Formula  Case  Method  Remark  Result
amorphous gallium-zinc oxide (1:1 Ga:Zn)  Zn atom (bonded to 4 O and 1 H; to 4 O without the defect; 1.79 Å from the defect) at interstitial H (charge -1; as H on metal; nearest metals Zn at 1.7 Å, Zn at 1.8 Å, Zn at 2.3 Å, Zn at 2.4 Å and Zn at 2.7 Å)  r2SCAN  such values missed their lab check; a learned potential made the glass; usually not the lowest form at this charge; includes a lasting rearrangement of the glass  quadrupole coupling C_Q of ⁶⁷Zn 15.2 MHz; field-gradient asymmetry η 0.80
amorphous In-Ga-Zn oxide (In:Ga:Zn = 2:1:3)  O atom (neighbours Zn at 1.91 Å (which has 4 O), Zn at 1.93 Å (4 O), Zn at 1.96 Å (4 O); 3.11 Å from the defect) at an O vacancy (charge +2; the missing O was bonded to 2 In and 2 Zn; nearest metals Zn at 1.8 Å, In at 2.6 Å, Zn at 2.6 Å, In at 2.7 Å and In at 3.4 Å), 1 eV broadening, energy scale calibrated to ZnO's measured peak  LAK with a full core hole on r²SCAN geometries  not checked against measurements; a learned potential made the glass; includes a lasting rearrangement of the glass  peak cross-section of the O K-edge absorption (1st of 3 peaks) 0.78 Mb; peak cross-section of the O K-edge absorption (2nd of 3 peaks) 0.88 Mb; peak cross-section of the O K-edge absorption (3rd of 3 peaks) 0.41 Mb
AlN(0001) with a 3/4 ratio of F to top-layer Al, after replacement of 3.0 N per nm² with 3 F per N  reaction N(surface) + 3 HF(g) → 3 F(surface) + NH3(g), simulation cell with a 1.00 nm² cross-section parallel to the surface  r²SCAN+rVV10  not checked against measurements; a rebuilt layer, which a real surface needn't reach; the polar slab has an unscreened field  mean reaction energy (from zero up to this coverage) -4.83 eV; mean reaction energy (from 2.0 per nm² up to this coverage) -5.08 eV
the gas-phase protolysis Rh(EtCp)(chd) + CH3OH → Rh(CH3O)(chd) + EtCpH  EtCpH: 1-ethylcyclopentadiene, chd: 1,3-cyclohexadiene  ωB97X-D3(BJ)  -  Rh-O distance (new bond in the first product) 1.89 Å; Rh-O Mayer bond order (new bond in the first product) 0.70; Hirshfeld charge on the Rh in the first product 0.37 e; H-C distance (new bond in the second product) 1.11 Å; H-C Mayer bond order (new bond in the second product) 0.92